Calculated properties

Crystal & Symmetry & Theory & Calculated band-gap energy [eV] \\
\hline
trigonal InY3N4 & P3m1 & DFT-r2SCAN & 0.00 \\
orthorhombic GaMnCuO4 & Imma & r2SCAN+rVV10 & 0.12 \\